DFT results

crystal	space group	system	theory	remark	a-axis lattice thermal conductivity of a single 100 nm grain [W/m·K]	intragrain lattice thermal conductivity along b for a grain size of 100 nm [W/m·K]	κL along c in a single 100 nm grain [W/m·K]
beta-HfNBr	R3̄m	at 600 kelvin	r2SCAN+rVV10	-	7.2	7.2	0.45
marokite-type Mn₃O₄	-	at 600 kelvin	r2SCAN+U	-	2.3	2.0	2.4
CaZr₂TeO₈	Cmmm	at 600 kelvin	r2SCAN	-	4.7	3.6	3.9
TlDyS₂	R3̄m	at 300 kelvin	r2SCAN+rVV10	-	2.0	2.0	0.90
ordered In₀.₂Al₀.₈Sb	Imm2	at 300 kelvin	r2SCAN+rVV10	-	9.1	4.0	5.7
β-NiC₂O₄	-	at 300 kelvin	r2SCAN+U	-	9.8	3.7	5.2
Ag2Ni3F8	C2/m	at 300 K	r2SCAN+U	-	1.2	1.6	1.9
CsBeCrSe₃	Cmcm	at 300 kelvin	r2SCAN+rVV10	-	4.6	0.69	2.1
BaRh(PO₄)₂	C2/m	at 300 kelvin	r2SCAN	-	2.0	3.2	1.2
arsenopyrite-type FeAsTe	-	at 600 kelvin	r2SCAN	-	5.3	5.9	6.0
Ba₂Zn₂O₂TeSe	P3m1	at 300 kelvin	r2SCAN	-	2.6	2.6	1.2
AuCrSnSe3	Cmcm	at 300 K	r2SCAN	metallic, and in good metals electrons carry most of the heat; the lattice part leaves out scattering by electrons, so may be too high	1.9	0.51	1.5
CaAl₂Si₂O₈	P3̄c1	at 300 kelvin	r2SCAN	-	8.0	8.0	4.3
PdNb₂O₆	C2/c	at 300 kelvin	r2SCAN	-	2.8	3.1	6.4
Na₃CrCl₆	P3̄1c	at 300 kelvin	r2SCAN+U	-	0.73	0.73	0.85
SmSI-type HfNCl	-	at 600 kelvin	r2SCAN+rVV10	-	6.6	6.6	0.38
Ta2Pt3S8	Pbam	at 600 K	r2SCAN	-	1.1	0.90	12
PtSnSe₄	C2/m	at 600 kelvin	r2SCAN+rVV10	-	0.72	7.8	6.5
Li₂ZrTeO₆	R3	at 300 kelvin	r2SCAN	-	4.9	4.9	5.5
Ag₂MgP₂S₆	C2/c	at 300 kelvin	r2SCAN+rVV10	-	1.5	1.4	0.45
K₂NaAlO₃	Cmme	at 600 kelvin	r2SCAN	-	2.7	1.4	1.4
Ba₅SrTe₆	C2/m	at 600 kelvin	r2SCAN+rVV10	-	2.3	2.1	2.2
YAsO₃	R3m	at 300 kelvin	r2SCAN	-	5.2	5.2	3.1
LuBiO₂	R3̄m	at 600 kelvin	r2SCAN	metallic, and in good metals electrons carry most of the heat; the lattice part leaves out scattering by electrons, so may be too high	3.0	3.0	2.7